Calculated properties

Crystal; Symmetry; Functional; 298 K rms displacement ⟨u_c²⟩^(1/2) of phosphorus atoms [Å]; √⟨u_⊥c²⟩ of P at 298 K [Å]
Na2Mg2AsP; P4mm; r²SCAN; 0.099; 0.098